compound, symmetry, theory, result
orthorhombic Ca5MnN5, Pbcm, r2SCAN meta-GGA, electron m* (∥ c) 1.2 mₑ; me* along a 2.2 mₑ; me*[010] 6.6 mₑ
monoclinic Ca2Ru3O8, C2/m, r2SCAN meta-GGA, electron effective mass at 8° from the c axis 2.4 mₑ; conduction-band effective mass 8° off the bc-plane normal 9.4 mₑ; me*[010] 22 mₑ
rhombohedral Ba3NdInS6, R-3c, r2SCAN+rVV10, effective mass of conduction electrons within the a–b plane 0.82 mₑ; electron m* (∥ c) 0.38 mₑ
orthorhombic Mn2SnO4, Pbam, r2SCAN+U, me*[010] 0.29 mₑ; electron m* (∥ c) 0.29 mₑ; me* along a 0.31 mₑ
LiSr2TcH6, P-3m1, r2SCAN meta-GGA, effective mass of conduction electrons within the a–b plane 1.1 mₑ; electron m* (∥ c) 1.7 mₑ
monoclinic NaTaOCl4, C2, r2SCAN+rVV10, electron effective mass at 2° from the c axis 0.56 mₑ; me*[010] 6.2 mₑ; conduction-band effective mass 2° off the bc-plane normal 11 mₑ
monoclinic Ca2Mg2As3, C2/m, r2SCAN meta-GGA, conduction-band effective mass 17° off the bc-plane normal 0.28 mₑ; me*[010] 0.58 mₑ; electron effective mass at 17° from the c axis 3.8 mₑ
rhombohedral GaCr3HfSe8, R3m, r2SCAN meta-GGA, effective mass of conduction electrons within the a–b plane 0.25 mₑ; electron m* (∥ c) 0.70 mₑ
Fe2TiCl8, C2/m, r2SCAN+U+rVV10, electron m* (∥ c) 3.4 mₑ; me*[010] 27 mₑ
trigonal KCaNdCl6, P-31c, r2SCAN+rVV10, effective mass of conduction electrons within the a–b plane 3.1 mₑ; electron m* (∥ c) 9.0 mₑ
monoclinic C7H6Cl4N2O2, Cc, r2SCAN+rVV10, me* along a 2.2 mₑ; electron m* (∥ c) 7.6 mₑ
NiGa2S4, P-3m1, r2SCAN+rVV10, effective mass of conduction electrons within the a–b plane 1.6 mₑ; electron m* (∥ c) 2.4 mₑ